compound; case; functional; remark; result
fcc Rh(111) / 1 atomic plane of bcc Ta(110) / fcc Rh(111) junction; bottom layer first, near-coincidence cell with 11, 9 and 11 surface unit cells, strain no more than 0.4%, twist angles between neighbouring crystals' close-packed directions θ1 = 5°, θ2 = 5°, leads mutually twinned; RPBE; "the same calculation in r2SCAN missed its lab check; an idealized interface"; thermodynamic work of adhesion, Ta/upper Rh interface 5.07 J/m^2
C49 ZrSi2(001) / 7 atomic planes of N-terminated rock-salt TiN(111) / C49 ZrSi2(001) junction; stack listed bottom to top, 4:15:4 surface unit cells, maximum strain 3.8%, twist between close-packed rows of successive crystals 5° then 5°; DFT-r2SCAN; "this method missed its lab check; an idealized interface; a lower structure may exist"; work of adhesion, TiN and upper ZrSi2 2.76 J/m^2
C54 TiSi2(001) / 4 atomic planes of bcc Ta(110) / C54 TiSi2(001) junction; stack order bottom-up, domain matching of 4:10:4 surface cells, strains within 1.2%, in-plane rotations of close-packed directions of 4° and 4° across successive interfaces, axis convention a < b < c; DFT-r2SCAN; "this method missed its lab check; an idealized interface; it has moments that may be an artifact"; work of adhesion of the interface between Ta and the upper TiSi2 4.27 J/m^2
bcc Mo(110) / Zr-terminated CrB-type ZrSi(010) junction; stacking listed from the bottom, 12:6 coincidence supercell, up to 1.7% strain, close-packed rows aligned; DFT-PBEsol; "the same calculation in r2SCAN missed its lab check; an idealized interface"; work of adhesion between the lower Mo and the upper ZrSi 3.55 J/m^2
the fcc Rh(111) / one sheet of graphene / fcc Rh(111) junction; listed from the bottom up, matched at 13:16:13 surface cells, strained by up to 0.8%, each crystal's close-packed rows turned from the last one's by 14° then 14°, the two leads aligned, taking the sheet's zigzag rows; rev-vdW-DF2; "the same calculation in r2SCAN missed its lab check; an idealized interface; a layer is distorted or partly rebuilt"; work of adhesion (between the graphene and the upper Rh) 1.23 J/m²
the C54 TiSi2(001) / 4 atomic planes of hcp Ru(0001) / C54 TiSi2(001) junction; listed from the bottom up, matched at 1:3:1 surface cells, strained by up to 1.4%, close-packed rows parallel, with a the shortest axis and c the longest; DFT-PBEsol; "the same calculation in r2SCAN missed its lab check; an idealized interface"; work of adhesion of the interface between Ru and the upper TiSi2 5.16 J/m^2
fcc Ir(111) / D513 Ni2Al3(11-20) junction; stack given from the bottom upwards, 11:2 matched surface cells, coherency strain up to 2.6%, azimuthal misorientation 2° between successive crystals' close-packed rows; DFT-PBEsol; "the same calculation in r2SCAN missed its lab check; an idealized interface"; work of adhesion between the lower Ir and the upper Ni2Al3 4.41 J/m^2
bcc Mo(110) / δ-Ni2Si(010) junction; stack given from the bottom upwards, 9:2 matched surface cells, coherency strain up to 2.4%, azimuthal misorientation 6° between successive crystals' close-packed rows; DFT-r2SCAN; "this method missed its lab check; an idealized interface"; work of adhesion between the lower Mo and the upper Ni2Si 4.12 J/m^2